First-principles data

orthorhombic CaYCuTeS₂ (Cmcm), evaluated at temperature T = 300 K
functional: r²SCAN
lattice thermal conductivity κ_L of an individual 100 nm crystallite along the a axis: 3.0 W/(m K)
κ_L along b in a single 100 nm grain: 1.1 W/(m K)
single-grain lattice thermal conductivity κ_l (c axis, 100 nm grain): 2.5 W/(m K)

wolframite-type InVO₄
functional: r²SCAN
band center of the strongest IR absorption: 670 cm⁻¹
integrated IR intensity (strongest peak): 2040 km/mol
total integrated IR intensity: 8389 km/mol
max. polar LO freq.: 864 cm⁻¹

rhombohedral BiGaO₃ (R3c)
functional: r²SCAN
remark: signs depend on the cell's orientation
piezoelectric constant d15: 308 pC/N
piezoelectric constant d22: 106 pC/N
piezoelectric constant d31: 5.5 pC/N
piezoelectric constant d33: 16.6 pC/N

orthorhombic InSiP₃ (Pnma)
functional: HSE06+SOC
conductivity-to-relaxation-time ratio (undoped, a direction, 300 K): 0.00016 ×10¹⁸ per Ω m s
conductivity-to-relaxation-time ratio (undoped, a direction, 600 K): 0.059 ×10¹⁸ per Ω m s
conductivity-to-relaxation-time ratio (undoped, a direction, 900 K): 0.54 ×10¹⁸ per Ω m s
intrinsic σ/τ along b at room temperature: 7.8e-05 ×10¹⁸ per Ω m s
intrinsic σ/τ along b at 600 K: 0.029 ×10¹⁸ per Ω m s
intrinsic σ/τ along b at 900 K: 0.28 ×10¹⁸ per Ω m s